Compound & Space group & System & Functional & Theoretical minimum direct band gap [eV] \\
\hline
CS$_{2}$ & #136 & at 1 gigapascals & HISS & 3.867 \\